| compound | symmetry | functional | calculated E<sub>g</sub> [eV] |
|---|---|---|---|
| Zn<sub>6</sub>Ca<sub>5</sub>Sr | Cmmm | HSE12 | 0.00 |